Simulation summary

rock-salt NbC (Fm-3m) by DFT-r2SCAN => scattering efficiency of the strongest Raman-active phonon 0 ×10⁻⁹ per cm per sr, Raman scattering efficiency dS/dΩ summed over all modes 0 ×10⁻⁹ per cm per sr
ordered Hf0.5Ti0.5N (P4/mmm) by DFT-r2SCAN => scattering efficiency of the strongest Raman-active phonon 0 ×10⁻⁹ per cm per sr, Raman scattering efficiency dS/dΩ summed over all modes 0 ×10⁻⁹ per cm per sr
clausthalite (PbSe) by r2SCAN+rVV10 and r2SCAN => scattering efficiency of the strongest Raman-active phonon 0 ×10⁻⁹ per cm per sr, Raman scattering efficiency dS/dΩ summed over all modes 0 ×10⁻⁹ per cm per sr, average electronic dielectric constant 17.58 [observed: electronic permittivity = 24 (cubic)]
cubic TiAl3 by DFT-r2SCAN => scattering efficiency of the strongest Raman-active phonon 0 ×10⁻⁹ per cm per sr, Raman scattering efficiency dS/dΩ summed over all modes 0 ×10⁻⁹ per cm per sr
Fe3Ge (Pm-3m) by DFT-r2SCAN => scattering efficiency of the strongest Raman-active phonon 0 ×10⁻⁹ per cm per sr, Raman scattering efficiency dS/dΩ summed over all modes 0 ×10⁻⁹ per cm per sr
L12 Ni3Ge (Pm-3m) by DFT-r2SCAN => scattering efficiency of the strongest Raman-active phonon 0 ×10⁻⁹ per cm per sr, Raman scattering efficiency dS/dΩ summed over all modes 0 ×10⁻⁹ per cm per sr
TiNbN2 (P4/mmm) by DFT-r2SCAN => scattering efficiency of the strongest Raman-active phonon 0 ×10⁻⁹ per cm per sr, Raman scattering efficiency dS/dΩ summed over all modes 0 ×10⁻⁹ per cm per sr
antiperovskite Mn3SnN by DFT-r2SCAN => scattering efficiency of the strongest Raman-active phonon 0 ×10⁻⁹ per cm per sr, Raman scattering efficiency dS/dΩ summed over all modes 0 ×10⁻⁹ per cm per sr
NpGe3 (Pm-3m) by DFT-r2SCAN => scattering efficiency of the strongest Raman-active phonon 0 ×10⁻⁹ per cm per sr, Raman scattering efficiency dS/dΩ summed over all modes 0 ×10⁻⁹ per cm per sr
NiBe (Pm-3m) by DFT-r2SCAN => scattering efficiency of the strongest Raman-active phonon 0 ×10⁻⁹ per cm per sr, Raman scattering efficiency dS/dΩ summed over all modes 0 ×10⁻⁹ per cm per sr
Pd3Cu (Pm-3m) by DFT-r2SCAN => scattering efficiency of the strongest Raman-active phonon 0 ×10⁻⁹ per cm per sr, Raman scattering efficiency dS/dΩ summed over all modes 0 ×10⁻⁹ per cm per sr
Pt2CuIn (P4/mmm) by DFT-r2SCAN => scattering efficiency of the strongest Raman-active phonon 0 ×10⁻⁹ per cm per sr, Raman scattering efficiency dS/dΩ summed over all modes 0 ×10⁻⁹ per cm per sr
Mn3ZnC (Pm-3m) by DFT-r2SCAN => scattering efficiency of the strongest Raman-active phonon 0 ×10⁻⁹ per cm per sr, Raman scattering efficiency dS/dΩ summed over all modes 0 ×10⁻⁹ per cm per sr
L12 Cu3Al by DFT-r2SCAN => scattering efficiency of the strongest Raman-active phonon 0 ×10⁻⁹ per cm per sr, Raman scattering efficiency dS/dΩ summed over all modes 0 ×10⁻⁹ per cm per sr
inverse perovskite Tb3InN by DFT-r2SCAN => scattering efficiency of the strongest Raman-active phonon 0 ×10⁻⁹ per cm per sr, Raman scattering efficiency dS/dΩ summed over all modes 0 ×10⁻⁹ per cm per sr
B2 RuSi by DFT-r2SCAN => scattering efficiency of the strongest Raman-active phonon 0 ×10⁻⁹ per cm per sr, Raman scattering efficiency dS/dΩ summed over all modes 0 ×10⁻⁹ per cm per sr
ZrRu3C (Pm-3m) by DFT-r2SCAN => scattering efficiency of the strongest Raman-active phonon 0 ×10⁻⁹ per cm per sr, Raman scattering efficiency dS/dΩ summed over all modes 0 ×10⁻⁹ per cm per sr
Sc3SnC (Pm-3m) by DFT-r2SCAN => scattering efficiency of the strongest Raman-active phonon 0 ×10⁻⁹ per cm per sr, Raman scattering efficiency dS/dΩ summed over all modes 0 ×10⁻⁹ per cm per sr
rock-salt AgF (Fm-3m) by DFT-r2SCAN => scattering efficiency of the strongest Raman-active phonon 0 ×10⁻⁹ per cm per sr, Raman scattering efficiency dS/dΩ summed over all modes 0 ×10⁻⁹ per cm per sr
Co3Al3Si (R-3m) by DFT-r2SCAN => scattering efficiency of the strongest Raman-active phonon 0 ×10⁻⁹ per cm per sr, Raman scattering efficiency dS/dΩ summed over all modes 0 ×10⁻⁹ per cm per sr
Pt7Cu (Fm-3m) by DFT-r2SCAN => scattering efficiency of the strongest Raman-active phonon 0 ×10⁻⁹ per cm per sr, Raman scattering efficiency dS/dΩ summed over all modes 0 ×10⁻⁹ per cm per sr
CsCl-type TiCo by DFT-r2SCAN => scattering efficiency of the strongest Raman-active phonon 0 ×10⁻⁹ per cm per sr, Raman scattering efficiency dS/dΩ summed over all modes 0 ×10⁻⁹ per cm per sr
Dy3AlC (Pm-3m) by DFT-r2SCAN => scattering efficiency of the strongest Raman-active phonon 0 ×10⁻⁹ per cm per sr, Raman scattering efficiency dS/dΩ summed over all modes 0 ×10⁻⁹ per cm per sr
L12 NbRh3 by DFT-r2SCAN => scattering efficiency of the strongest Raman-active phonon 0 ×10⁻⁹ per cm per sr, Raman scattering efficiency dS/dΩ summed over all modes 0 ×10⁻⁹ per cm per sr